r2SCAN predicts that ordered Cd$_{0.25}$Zn$_{0.75}$O in I-42m has an ion-clamped dielectric constant (r²SCAN) of 5.20.

r2SCAN predicts that AlSiC2 in P-3m1 has an ion-clamped dielectric constant (r²SCAN) of 6.97.

r2SCAN gives Li$_2$S$_3$Ti in C2/m an ion-clamped dielectric constant (r²SCAN) of 9.22.

r2SCAN gives Na$_2$PdSe$_2$ in Cmc2$_1$ an ion-clamped dielectric constant (r²SCAN) of 7.38.

r2SCAN gives CO$_4$Si$_3$ in C2/c an ion-clamped dielectric constant (r²SCAN) of 2.71.

r2SCAN gives As$_2$Ga$_2$Mg$_6$Se$_5$ in R-3m an ion-clamped dielectric constant (r²SCAN) of 7.88.

r2SCAN predicts that Ca$_2$GeS$_4$Sr in Cm has an ion-clamped dielectric constant (r²SCAN) of 5.69.

r2SCAN predicts that As$_2$O$_5$ in Pnma has an ion-clamped dielectric constant (r²SCAN) of 3.70.

r2SCAN predicts that O$_{24}$SiSr$_{23}$ in Cm has an ion-clamped dielectric constant (r²SCAN) of 3.64.

r2SCAN gives F$_4$K$_3$O$_2$SnTl in Aea2 an ion-clamped dielectric constant (r²SCAN) of 2.72.

r2SCAN predicts that O$_{14}$V$_2$W$_3$ in Pmmn has an ion-clamped dielectric constant (r²SCAN) of 5.71.

r2SCAN gives Ca3GeO in Pnma an ion-clamped dielectric constant (r²SCAN) of 12.95.